When a 2D sheet of TiAsS4 in P2/m (thickness of 2 layers) is calculated with rev-vdW-DF2, the cleavage energy is 0.35 J/m².
When a sheet of Sb3Se4 in C2/m (2 layers) is calculated with BEEF-vdW, the cleavage energy is 0.19 J/m².
When a 2D sheet of WSTe in R3m (1L) is calculated with HSE06+D3, the cleavage energy is 0.35 J/m².
We ran r2SCAN+D3(BJ) on a sheet of Ni3GaTe2 in P63/mmc (1 layer) and found that its cleavage energy is 0.54 J/m².
We ran rVV10 on a 2D sheet of ordered SnS1.5Te0.5 in C2/m (thickness of 2 layers) and found that its cleavage energy is 0.39 J/m².
When a 2D sheet of Pd5BiSe2 in I4/mmm (1L) is calculated with r2SCAN+D3(BJ), the cleavage energy is 0.67 J/m².
When a 2D sheet of Hf2VSnSe8 in P2/m (thickness of 2 layers) is calculated with r2SCAN+D3(BJ) (remark: not the ground state; doubtful), the cleavage energy is 0.35 J/m².
We ran r2SCAN+D3(BJ) on a 2D sheet of VPtS4 in C2/m (1L) and found that its cleavage energy is 0.46 J/m².
When a sheet of CrSCl in P3m1 (3 layers) is calculated with r2SCAN+rVV10, the cleavage energy is 0.33 J/m².
We ran r2SCAN+rVV10 on a 2D sheet of GeTe in R-3m (1L) and found that its cleavage energy is 0.28 J/m².
When a sheet of Ag2HfCl6 in P-31m (2 layers) is calculated with rVV10, the cleavage energy is 0.24 J/m².
We ran PET-OMat-S+D3(BJ) (machine-learned potential) on a 2D sheet of SnSSe in P2/m (1L) and found that its cleavage energy is 0.33 J/m².
When a 2D sheet of TlCl2Br in Cm (1L) is calculated with PET-OMat-S+D3(BJ) (machine-learned potential), the cleavage energy is 0.18 J/m².
When a 2D sheet of NbCr2Se6 in C2/m (thickness of 2 layers) is calculated with r2SCAN+rVV10, the cleavage energy is 0.44 J/m².
We ran SevenNet-0+D3(BJ) (machine-learned potential) on a 2D sheet of ScSCl in Pmmn (thickness of 3 layers) and found that its cleavage energy is 0.19 J/m².
When a 2D sheet of SnO in Pca2_1 (thickness of 2 layers) is calculated with vdW-DF, the cleavage energy is 0.25 J/m².